transition-state theory on optB88-vdW//r²SCAN+rVV10 (no better than guessing on published processes) run on bare Cu(111) versus 4H-SiC(0001), with one H on each top Si atom, initial uptake of methoxo(methyl)bis(methylcyclopentadienyl)hafnium with no inhibitor, 10 Pa precursor partial pressure (remark: r2SCAN+rVV10 missed its lab check on sticking probabilities; first steps on ideal surfaces, not a film's selectivity; the limits are for a further step that takes 1 s or no time; this approach missed its lab check on selectivity; uptake on Cu(111) may be too high; uptake on H-terminated SiC may be too low) finished: log10(r_Cu(111) / r_H:SiC), lower limit, at 150 °C = 14.8, log10(r_Cu(111) / r_H:SiC), lower limit, at 250 °C = 11.8, log10(r_Cu(111) / r_H:SiC), lower limit, at 350 °C = 9.8, upper bound on log10 of the ratio of the uptake rate on Cu(111) to that on H-terminated SiC at 150 °C = 23.0, upper bound on log10 of the ratio of the uptake rate on Cu(111) to that on H-terminated SiC at 250 °C = 18.4, upper bound on log10 of the ratio of the uptake rate on Cu(111) to that on H-terminated SiC at 350 °C = 15.3